HSE06 run on Sr3PbH2 [Cmcm, No. 63] finished: polycrystalline shear wave velocity = 2.020 km/s, θD^el = 220.2 K